First-principles data

PBEsol predicts that Cs2BeSi (Cmcm) has a mh* (harmonic average over directions) of 0.423 m_e. MACE-MPA-0 (machine-learned potential) gives SrCuMnGe2 (I-4m2) an elastic tensor component C44 of 45.18 GPa, a Voigt-Reuss-Hill Poisson ratio ν_VRH of 0.245, a speed of sound (longitudinal, polycrystalline) of 4.298 km/s, a polycrystalline shear wave velocity of 2.498 km/s and an elastic Debye temperature θD of 306.1 K. HSE06+D3(BJ) gives C3H6N2S (P21/c) (under 0.5 GPa) (remark: without LO-TO splitting) a maximum zone-center phonon frequency (no LO-TO splitting) of 3596 1/cm. MACE-MPA-0 (machine-learned potential) gives Ba3TaO6 (C2/m) a Hill shear modulus of 22.47 GPa, a VRH Young's modulus of 61.19 GPa, a Voigt-Reuss-Hill Poisson ratio ν_VRH of 0.362, a speed of sound (longitudinal, polycrystalline) of 4.050 km/s, a polycrystalline shear wave velocity of 1.886 km/s and an elastic Debye temperature θD of 240.8 K. PBEsol predicts that Ti2SiMoC4 (C2/m) has an elastic Debye temperature θD of 884.0 K. PBEsol predicts that LiGaPb2O6 (P-31m) has a formation energy per atom of -1.20 eV/atom. MGGAC gives ScSb2O4Cl (P4/mmm) a mh* (harmonic average over directions) of 0.746 m_e. r²SCAN+D3(BJ)-ATM predicts that C4H9Cl2F3O3PTeSb (P21/c) has a mh* (harmonic average over directions) of 3.680 m_e. r²SCANh predicts that CdHg4SeTe4 (Imm2) (-3% biaxial strain in the (001) plane) has a volume of 33.1 Å³ per atom. RPA@PBEsol predicts that LiNi5 (R32) (remark: doubtful: it includes the strain energy of another functional's geometry) has a total-energy difference E − E_P-62m of -6.57 meV per atom. HSE06 predicts that La4Pt2Pd2As3P (Cm) (Cm ordering) (remark: doubtful: it includes the strain energy of another functional's geometry) has an energy relative to the ordered Imm2 structure of -5.395 meV per atom. G0W0+BSE predicts that ScNbO4 (P-4m2) has a binding energy of the lowest zero-momentum exciton of 0.426 eV, a spectral position of the lowest-energy bright exciton of 2.959 eV and a n at 589 nm including e–h interaction of 2.684.